optB88-vdW on rev-vdW-DF2 geometries predicts that an ordered monolayer of the carboxylic acid C19H38O2 (R-COOH → RCOO* + ½ H2, R = octadecyl) on bare ZrN(100) (4.77 molecules per nm², 1 per cell) (remark: not checked against measurements; noisy by about 0.05 eV) has a bare-substrate work function of 2.71 eV.